Formula & Symmetry & Method & Calculated band gap [eV] \\
\hline
Ag2CuTaTe4 & P-42m & HSE06 & 1.75 \\
strontium chromium tungsten oxide Sr$_{2}$CrWO$_{6}$ & C2/m & r²SCANh & 0.00 \\